According to r2SCAN with a full core hole, an O atom (of a hydroxyl; neighbours Ga at 1.94 Å (which has 4 O), Zn at 2.04 Å (4 O); H at 0.970 Å; 0.97 Å from the defect) at interstitial H (charge +1; as a hydroxyl; nearest metals Ga at 2.5 Å, Zn at 2.5 Å, In at 3.0 Å, Ga at 3.4 Å and In at 3.4 Å) in amorphous In-Ga-Zn oxide (In:Ga:Zn = 1:4:1) (1 eV broadening, energy scale calibrated to ZnO's measured peak) (remark: such values missed their lab check; a learned potential made the glass) has an E_onset (O K-edge, σ = 0.25 Mb) of 533.91 eV, a centre of gravity of the oxygen K-edge X-ray absorption spectrum over 528–548 eV of 539.34 eV, an oxygen K-edge absorption peak energy (1st of 2 peaks) of 536.6 eV and an E_peak (O K-edge XAS, 2nd of 2 peaks) of 539.9 eV. According to r²SCAN, oxygen interstitial close to the amorphous Al₂O₃/amorphous InGaZn₄O₇ interface (0.1 Å into the amorphous Al2O3 from interface 1, bonded to 2 O at charge +2, bonded to 2 Al + 3 Zn at charge -2) (remark: one site in one model; includes a wider rearrangement of the stack; the defect moves or rebonds away from this site; not converged with the cell's size; the same calculation in HSE06 missed its lab check) has an effective correlation energy U_eff at charge state -1 of 0.64 eV. According to r²SCAN, an O atom (bonded to 1 In, 1 Ga and 1 Zn; 2.79 Å from the defect) at an O vacancy with one H 2.5 Å away (charge -1; as H on metal; the missing O was bonded to 4 In; the metals nearest to the vacant site are In at 1.9 Å, In at 2.0 Å, In at 2.5 Å, In at 2.7 Å and Ga at 3.6 Å) in low-density amorphous InGaZnO₄ (5.53 g/cm³) (remark: such values missed their lab check; a learned potential made the glass; metals trap two of the electrons, and in HSE06 such forms are almost never as stable as charge +1; includes a lasting rearrangement of the glass) has a ¹⁷O quadrupole coupling C_Q (eQV_zz/h) of 4.92 MHz and an EFG asymmetry parameter η of 0.41. According to r²SCAN, Mg on In's site near the interface of amorphous HfO2 on amorphous In3GaZn2O8 (1.1 Å into the amorphous In3GaZn2O8 from interface 2, at a site bonded to 6 O) (remark: one site in one model; involves a charge at which the stack's own anions bond to each other; not converged with the cell's size; the same calculation in HSE06 missed its lab check) has an effective correlation energy U_eff at charge state 0 of -0.39 eV.